Calculated properties

With r²SCAN, we obtain for tetragonal HfGeO₄ [I4₁/amd] a theoretical band gap of 5.06 eV.